NaLa2TlSe3S (Pm) was studied in LDA (remark: doubtful: it includes the strain energy of another functional's geometry), where its ΔH_mix relative to NaLa2TlSe4 (P2/m) and NaLa2TlS4 (P2/m) equals -1.190 meV per atom.